Calculated properties

Within SevenNet-l3i5 (machine-learned potential), V_O[0] (site 2 of 2) in tetragonal HfZrTi2O8 (space group I-4) (24-atom host supercell, chemical potentials taken from the elemental phases) is found to have a defect formation energy of 5.5 eV.
monoclinic sodium antimonite(001) surface (space group C2/c) (8.7 Å slab) was studied in MACE-MPA-0+D3(BJ) (machine-learned potential), where its surface energy equals 0.6 J/m2.
Within r²SCAN+rVV10, a nanosheet of monoclinic ordered SnS0.5Se0.5 (space group P2_1/m) (1L nanosheet) is found to have an electron affinity of 3.4 eV.
orthorhombic PtNi2Al3(100) surface (space group Cmmm) (8.3 Å slab) was studied in DFT-PBEsol, where its calculated band gap equals 0.0 eV.
Within GFN1-xTB (tight binding), tetragonal Si2Ge5C (space group P-42m) is found to have a longitudinal speed of sound in a polycrystal of 5.596 km/s, a transverse speed of sound in a polycrystal of 2.955 km/s and an elastic Debye temperature of 357.9 K.
Within HSE06@PBE, hexagonal lanthanum oxide(0001) surface (6.0 Å slab) is found to have an electron affinity of 1.3 eV. Measurements on La2O3 (P-3m1) find an electron affinity of 1.9 eV.
Within DFT-r2SCAN, trigonal PbCdSSe(11-20) surface (space group P3m1) (4.1 Å slab) is found to have a mean distance to the nearest neighbour of 2.700 Å, a distance between the film's outermost nuclei of 2.818 Å and a shortest distance between two atoms of 2.624 Å.
V_Ti[0] (site 2 of 2) in orthorhombic ordered Hf0.25Ti0.75Si2 (space group Amm2) (36-atom host supercell, chemical potentials taken from the elemental phases) was studied in r²SCAN+rVV10 (remark: doubtful: it includes the strain energy of another functional's geometry), where its defect formation energy equals 3.2 eV.
Within PET-OMat-S (machine-learned potential), orthorhombic nickel monoboride(001) surface (space group Cmcm) (7.4 Å slab) is found to have a surface energy of 2.4 J/m2.
4H-zinc sulfide(11-20) surface (5.7 Å slab) was studied in SevenNet-l3i5 (machine-learned potential), where its surface energy equals 0.4 J/m2.
Within PBE0@PBE, a nanosheet of monoclinic ordered Hf0.5Zr0.5S2 (space group C2/m) (1L nanosheet) is found to have an ionization energy of 7.3 eV.
Within DFT-PBEsol, rhombohedral ordered Sc0.5Al0.5N(10-10) surface (space group R-3m) (4.4 Å slab) is found to have an ionization energy of 3.3 eV.
Within PBE0@PBE, In_Ga (site 1 of 2) in defect chalcopyrite zinc gallium telluride (1/10 substitution) is found to have a calculated widest gap near the Fermi level of 2.460 eV and a calculated gap between filled and empty levels of 2.460 eV. In the lab, undoped ZnGa2Te4 (defect chalcopyrite, I-4) shows a band gap of 1.35 eV (298 K, structure assignment uncertain).
Within DFT-PBEsol, hexagonal ordered Ta0.5Nb0.5C(11-20) surface (space group P-6m2) (5.5 Å slab) is found to have a mean distance to the nearest neighbour of 2.073 Å, a distance between the film's outermost nuclei of 4.119 Å and a shortest distance between two atoms of 2.029 Å.
orthorhombic Ga2AlSbAs2(010) surface (space group Imm2) (12.5 Å slab) was studied in DFT-PBE, where its electron affinity equals 4.1 eV.
Within DFT-PBE, V_Cu[0] in trigonal PtCuAl3 (space group P3m1) (30 atoms per supercell) is found to have a mean outward shift of the defect site's first shell of neighbours of -0.044 Å and a largest shift of a host atom of 0.113 Å.
B20 CoSi (space group P213) was studied in MS2, where its calculated band gap equals 0.0 eV.
Within DFT-PBEsol, L10 NiPt is found to have a net moment of 0.5 μB/atom. Experimentally, NiPt (disordered, Fm-3m) has a saturation moment per atom of 0.25 μB (disordered, vibrating sample magnetometer).
orthorhombic CoAuSi2 (space group Pmn2_1) was studied in SevenNet-l3i5 (machine-learned potential), where its volume equals 15 Å³/atom.
Within DFT-r2SCAN, Si_Ge[0] (6-fold site) in rhombohedral GeSi2N4 (space group R3m) (28-atom host supercell, chemical potentials taken from the elemental phases) (remark: doubtful: it includes the strain energy of another functional's geometry) is found to have a defect formation energy of -2.5 eV.
Within HSE06@PBE, a nanosheet of monoclinic ordered Sb2S1.5Te1.5 (space group Cm) (2 layers thick) (remark: doubtful) is found to have an electron affinity of 4.0 eV.
Within DFT-PBEsol, a nanosheet of Bi2InSbTe6 (remark: doubtful) is found to have an ionization energy of 5.1 eV.
P substituting for C in Si3C2Ge (space group Imm2) (25% P) was studied in DFT-r2SCAN, where its lattice constant a equals 3.496 Å, its lattice constant b equals 10.35 Å, its lattice constant c equals 4.824 Å, its mean distance from the doped site to its 4 nearest neighbours equals 2.271 Å and its change in volume per atom equals 10.81 %.
Within DFT-PBE, monoclinic Hf2WTiC4(010) surface (space group C2/m) (4.8 Å slab) is found to have a surface energy of 3.3 J/m2.